Calculated properties

When ZrCu2Zn (F-43m) is calculated with r²SCAN, the calculated VBM–CBM gap is 0.00 eV.

When Zr3Pt2In3 (P-62m) is calculated with r²SCAN, the L* (CIELAB colour) is 79, the a* coordinate in CIELAB color space is 1, the CIE b* is 2 and the chroma C* is 3.